Computed values

VRh(001) slab (P2/m, no. 10), 6.5 Å thick layer by r2SCAN => workfunction 4.77 eV
PtAu(110) slab (P4/nmm, no. 129), 7.9 Å thick layer by WC => workfunction 5.31 eV
ScMo2Al4 (I4/mmm), (101) surface, 8.2 Å film by HSE06 => workfunction 4.62 eV
Ni4Au2Sn7, (001) film, about 8 Å thick (on the ordered crystal's own axes), with Pb for the outermost Sn by r2SCAN => workfunction 4.49 eV
Sc2Cu2Sn(100) slab (P4/mbm, no. 127), 10.6 Å thick layer by HSE06 => workfunction 3.46 eV
ZrAuGa, film with its surfaces parallel to the (11-20) planes, about 9 Å thick, with zinc in place of the outermost gold by r2SCAN => workfunction 4.57 eV
Au2GeBi2(010) slab (P-1, no. 2), 12.0 Å thick layer by PBEsol => workfunction 4.12 eV
Zr2TaRh(110) slab (P4/mmm, no. 123), 7.0 Å thick layer by HSE06 => workfunction 4.05 eV
Rh4NiIn5(101) slab (P4/mmm, no. 123), 9.2 Å thick layer by PBEsol => workfunction 4.09 eV
CaIr2Zn4 (I4/mmm), (101) surface, 12.3 Å film by r2SCAN => workfunction 4.81 eV
WPt4Cu3 (I4/mmm), (100) surface, 7.8 Å film by LDA => workfunction 5.21 eV
V8Sn, (101) film, about 12 Å thick ({310} on the underlying cubic axes) by r2SCAN => workfunction 3.67 eV
BaNi3(11-20) slab (R-3m, no. 166), 4.1 Å thick layer by r2SCAN+rVV10 => workfunction 3.39 eV
CaYRhGa(010) slab (Amm2, no. 38), 6.0 Å thick layer by HSE12s => workfunction 3.43 eV
LaNi2GeN(100) slab (Cmcm, no. 63), 3.7 Å thick layer by r2SCAN => workfunction 3.22 eV
Au6Ag2Ge(110) slab (Cmmm, no. 65), 13.8 Å thick layer by TM => workfunction 4.90 eV
TbNi2Ge2 (I4/mmm), (100) surface, 4.0 Å film by PBEsol => workfunction 4.28 eV
CaPtGe (P21/c), (001) surface, 13.9 Å film by PBEsol => workfunction 3.89 eV
Y5RuCu4 (P4/mmm), (110) surface, 4.8 Å film by HSE06 => workfunction 3.15 eV
La2Sc3(11-20) slab (R-3m, no. 166), 3.4 Å thick layer by r2SCAN+SOC => workfunction 2.69 eV
IrIn2(110) slab (Fm-3m, no. 225), 6.7 Å thick layer by v2-sregTM => workfunction 4.42 eV
Rb2MnI6(111) slab (Fm-3m, no. 225), 19.2 Å thick layer by PBEsol => workfunction 5.28 eV
PbSn5Se6 (C2/m), (010) surface, 6.3 Å film by r2SCAN+rVV10 => workfunction 4.33 eV
TiVN(11-20) slab (P3m1, no. 156), 7.2 Å thick layer by r2SCAN (remark: doubtful) => workfunction 3.25 eV